r2SCAN run on BaGa2Se4 in Cccm finished: volume = 29 Å³ per atom
r2SCAN run on InGaAl2O6 in Cm finished: volume = 11 Å³ per atom
HSE06 run on MnTaO4 in P-1 finished: volume = 11 Å³ per atom
r²SCANh run on ScTi15O32 in P-4m2 finished: volume = 11 Å³ per atom